Computed values

Bi2PSe3 in P3m1, no. 156; PBE+D3(BJ); volume 25.7 Å^3/atom